We ran HSE06 on tungsten substituting for aluminum in α-alumina [R-3c] (net spin 2 μB at charge +1 and 3 μB at charge 0) (remark: a lower state was found) and found that its (1+/0) charge transition level above the VBM is 4.29 eV and its (1+/0) charge transition level below the CBM is 3.82 eV. We ran HSE06 on calcium substituting for gallium neighboring phosphorus substituting for nitrogen in gallium nitride (GaN) (net spin 0 μB at charge +3 and 1 μB at charge +2, in a metastable form at charge +3) (remark: it has rearranged away from the named sites; one charge is never the lowest (negative U); the same atoms are lower as another defect) and found that its (3+/2+) charge transition level above the VBM is 0.14 eV and its (3+/2+) charge transition level below the CBM is 3.07 eV. When phosphorus substituting for carbon neighboring scandium substituting for silicon in 4H-silicon carbide (in its lowest form at each charge) is calculated with HSE06 (remark: not checked against measurements), the (1+/0) charge transition level above the VBM is 0.34 eV, the pressure coefficient of the energy separation from the VBM up to the (+1/0) level is 4 meV/GPa and the pressure coefficient of the (+1/0) transition level relative to the conduction band, as depth below the CBM is -1 meV/GPa. When N on O's site next to S on O's site in monoclinic HfO2 [P21/c] (in its lowest form at each charge) is calculated with HSE06 (remark: its two charges lie on unlike sites or axes; not checked against measurements), the (1+/1-) charge transition level above the VBM is 2.93 eV, the pressure coefficient of the energy separation from the VBM up to the (+1/-1) level is -2 meV/GPa and the pressure coefficient of the (+1/-1) transition level relative to the conduction band, as depth below the CBM is 2 meV/GPa.